DFT results

Within HSE06 with spin–orbit coupling, the junction between AlGaN (Al content 25%) and InGaN (In content 18.75%) on a (0001) GaN substrate (remark: this method failed a lab check: barrier for holes) is found to have a hole barrier from the first layer into the second of -0.374 eV.
the junction between InGaN (In content 18.75%) and AlGaN (Al content 50%) on a (0001) In0.1875Al0.8125N substrate was studied in HSE06 with spin–orbit coupling (remark: this method failed a lab check: barrier for holes), where its hole barrier from the first layer into the second equals 0.506 eV.